A Ga atom (bonded to 4 O; 3.73 Å from the defect) at interstitial H (charge -1; as a hydroxyl; nearest metals Ga at 2.4 Å, In at 2.5 Å, Zn at 2.5 Å, In at 2.8 Å and In at 2.8 Å) in melt-quenched amorphous InGaZnO$_4$ (quench rate 270 K/ps) was studied in LAK on r2SCAN geometries (remark: such values missed their lab check; a learned potential made the glass; metals trap two of the electrons, and in HSE06 such forms are almost never as stable as charge +1; includes a lasting rearrangement of the glass), where its ⁷¹Ga quadrupolar coupling constant C_Q equals -17.4 MHz.

A Ga atom (bonded to 5 O; 3.00 Å from the defect) at interstitial H (charge +1; as a hydroxyl; nearest metals Zn at 2.6 Å, In at 2.6 Å, In at 2.8 Å, Zn at 2.8 Å and Ga at 3.0 Å) in non-crystalline In–Ga–Zn oxide with [In]:[Ga]:[Zn] = 1:1:2 was studied in r2SCAN meta-GGA (remark: such values missed their lab check; a learned potential made the glass), where its ⁷¹Ga quadrupolar coupling constant C_Q equals -10.5 MHz and its quadrupole asymmetry parameter η equals 0.36.

A Ga atom (bonded to 4 O at 1.82 to 1.90 Å) in amorphous indium gallium oxide with an atomic In:Ga ratio of 2:1 (quenched, defect-free, sample ID 2) was studied in r2SCAN with semicore states (remark: such values missed their lab check; a learned potential made the glass), where its ⁷¹Ga quadrupolar coupling constant C_Q equals 17.5 MHz.

A Ga atom (bonded to 5 O; 3.85 Å from the defect) at interstitial H (charge +1; as a hydroxyl; nearest metals Ga at 2.4 Å, Ga at 2.6 Å, Ga at 2.6 Å, Ga at 2.8 Å and Ga at 3.4 Å) in amorphous Ga-Zn oxide (Ga:Zn = 5:1) was studied in LAK on r2SCAN geometries (remark: such values missed their lab check; a learned potential made the glass; includes a lasting rearrangement of the glass), where its ⁷¹Ga quadrupolar coupling constant C_Q equals 26.1 MHz.

A Ga atom (with a share of the trapped electrons; neighbours O at 1.86, 1.89 and 1.94 Å; nearest metal Ga at 2.41 Å; 3.6 Å from the defect) at an O vacancy holding one H (charge -1; as H on metal; the missing O was bonded to 4 Ga; nearest metals Ga at 1.9 Å, Ga at 2.1 Å, Ga at 2.2 Å, Ga at 2.3 Å and Ga at 3.2 Å) in a-Ga$_2$O$_3$ was studied in LAK on r2SCAN geometries (remark: such values missed their lab check; a learned potential made the glass; metals trap two of the electrons, and in HSE06 such forms are almost never as stable as charge +1), where its ⁷¹Ga quadrupolar coupling constant C_Q equals 21.6 MHz and its quadrupole asymmetry parameter η equals 0.56.

A Ga atom (bonded to 6 O; to 5 O without the defect; 3.67 Å from the defect) at an O vacancy holding one H (charge -1; as H on metal; the missing O was bonded to 3 Ga; nearest metals Ga at 1.4 Å, Zn at 2.0 Å, Ga at 2.3 Å, Zn at 3.0 Å and Ga at 3.2 Å) in non-crystalline In–Ga–Zn oxide with [In]:[Ga]:[Zn] = 1:2:1 was studied in HSE06 on r2SCAN geometries (remark: such values missed their lab check; a learned potential made the glass; metals trap two of the electrons, and in HSE06 such forms are almost never as stable as charge +1), where its ⁷¹Ga quadrupolar coupling constant C_Q equals 16.5 MHz.

A Ga atom (bonded to 5 O; 2.70 Å from the defect) at an O vacancy holding two H (charge +2; as one H on metal and a hydroxyl; the missing O was bonded to 1 In and 2 Ga; nearest metals Ga at 1.6 Å, Ga at 2.0 Å, In at 2.6 Å, Ga at 3.2 Å and Ga at 3.3 Å) in amorphous In-Ga-Zn oxide (In:Ga:Zn = 1:4:1) was studied in LAK on r2SCAN geometries (remark: such values missed their lab check; a learned potential made the glass), where its ⁷¹Ga quadrupolar coupling constant C_Q equals -24.5 MHz.

A Ga atom (bonded to 5 O; 2.54 Å from the defect) at interstitial H (charge +1; as a hydroxyl; nearest metals Ga at 2.4 Å, Ga at 2.5 Å, Ga at 2.8 Å, Ga at 2.8 Å and In at 3.2 Å) in amorphous In-Ga-Zn oxide (In:Ga:Zn = 2:3:1) was studied in r2SCAN meta-GGA (remark: such values missed their lab check; a learned potential made the glass), where its ⁷¹Ga quadrupolar coupling constant C_Q equals 6.1 MHz and its quadrupole asymmetry parameter η equals 0.78.

A Ga atom (bonded to 4 O; to 5 O without the defect; 2.36 Å from the defect) at an O vacancy holding one H (charge +1; as H on metal; the missing O was bonded to 2 In and 2 Ga; nearest metals In at 2.2 Å, Ga at 2.4 Å, Ga at 2.4 Å, In at 2.8 Å and Ga at 3.4 Å) in amorphous indium gallium oxide with an atomic In:Ga ratio of 1:1 was studied in r2SCAN meta-GGA (remark: such values missed their lab check; a learned potential made the glass), where its ⁷¹Ga quadrupolar coupling constant C_Q equals -17.6 MHz and its quadrupole asymmetry parameter η equals 0.85.

A Ga atom (bonded to 6 O; 2.32 Å from the defect) at an O vacancy holding two H (charge +2; as one H on metal and a hydroxyl; the missing O was bonded to 4 In; nearest metals In at 2.0 Å, In at 2.3 Å, In at 2.4 Å, In at 2.7 Å and In at 3.6 Å) in non-crystalline In–Ga–Zn oxide with [In]:[Ga]:[Zn] = 2:1:1 was studied in r2SCAN meta-GGA (remark: such values missed their lab check; a learned potential made the glass), where its ⁷¹Ga quadrupolar coupling constant C_Q equals -10.2 MHz and its quadrupole asymmetry parameter η equals 0.51.

Within r2SCAN meta-GGA, a Ga atom (bonded to 4 O; 2.98 Å from the defect) at interstitial H (charge -1; as H on metal; nearest metals Zn at 1.7 Å, In at 1.9 Å, Zn at 2.5 Å, Ga at 3.0 Å and In at 3.1 Å) in non-crystalline In–Ga–Zn oxide with [In]:[Ga]:[Zn] = 3:1:1 (remark: such values missed their lab check; a learned potential made the glass; usually not the lowest form at this charge) is found to have a ⁷¹Ga quadrupolar coupling constant C_Q of 11.2 MHz and a quadrupole asymmetry parameter η of 0.55.

A Ga atom (bonded to 4 O; 3.78 Å from the defect) at an O vacancy holding two H (charge +2; as one H on metal and a hydroxyl; the missing O was bonded to 2 Ga and 1 Zn; nearest metals Ga at 1.8 Å, Ga at 1.9 Å, Zn at 2.3 Å, Zn at 2.7 Å and Zn at 3.6 Å) in amorphous gallium zinc oxide with an atomic Ga:Zn ratio of 1:2 was studied in LAK on r2SCAN geometries (remark: such values missed their lab check; a learned potential made the glass; the sign means little, as η is near 1), where its ⁷¹Ga quadrupolar coupling constant C_Q equals 13.8 MHz.